{"compound": "Nb4SnAuC2", "space_group": "C2/m", "method": "r²SCAN", "remark": "doubtful: the cell and its end members may not have kept one structure", "energy relative to the composition-weighted average of Nb₂AuC and Nb₂SnC in their P63/mmc forms [meV atom⁻¹]": -47.91}